Computed values

HSE06 gives a Br substitutional on O (Br_{O}) in HfO2 (space group Pca21) (Wyckoff 4a site, coordinated by 3 Hf and 1 O, mean neighbour distance 2.21 Å) (remark: this charge state isn't settled) a distance between Br and its nearest neighbor Hf in the -3 charge state of 2.48 Å, an off-center displacement of Br (charge state -3) of 0.32 Å, a distance between Br and its nearest neighbor Hf in the -4 charge state of 2.49 Å, an off-center displacement of Br (charge state -4) of 0.30 Å, a distance between Br and its nearest neighbor Hf in the -5 charge state of 2.47 Å and an off-center displacement of Br (charge state -5) of 0.24 Å.